formula; symmetry; case; method; magnetization M [μ_B/atom]
RuNi₅; Amm2, no. 38; +3.6% biaxial strain in (010), no Poisson relaxation; r2SCAN; 0.83
CoNi₂Si₂; I4/mmm, no. 139; in the WNi₂Si₂ lattice; PBEsol; 0.17
Ti₃AuIn₂; P4/mmm, no. 123; in the Sc₃AuIn₂ lattice; r²SCAN+SOC; 0.72
MnFeZrGe₂; I4̄m2, no. 119; (110)-plane biaxial strain: +3%; r2SCAN; 1.06
MoMn₂AlB₄; Pmmm, no. 47; -; r2SCAN; 0.46
LaSm₃N₄; Pm3̄m, no. 221; -3.6% strain along the [110] axis, no transverse cell relaxation; HSE06; 1.88
FeCuSbAsSe₆; R3, no. 146; -; PBEsol; 0.10
CoNi₈CuSn₂; P3m1, no. 156; -; vdW-DF-cx; 0.26